DFT results

formula, system, method, remark, forward Eb with the local minimum just ahead of the TS on the path as initial state [eV], reverse barrier from the local minimum just after the transition state [eV]
the reaction RhO(EtCp)* → Rh(EtCp)* + O* on Rh(211), -, non-spin-polarized r2SCAN+rVV10//rev-vdW-DF2 in VASP, the same calculation in rev-vdW-DF2 missed its lab check; these minima needn't be the lowest, 0.081, 0.141
reaction PhEt* → cyclo[C(CHCH3)CHCHCHCHCH]* + H* on Ru(10-11), PhEt: ethylbenzene, non-spin-polarized r2SCAN+rVV10//rev-vdW-DF2, the same calculation in rev-vdW-DF2 missed its lab check; these minima needn't be the lowest, 0.048, 0.645